triclinic LuS2 (P-1); r2SCAN; shear modulus 32.2 GPa; Young's modulus 80.9 GPa
YSiS (P31m); r2SCAN; volume 22.3 Å³ per atom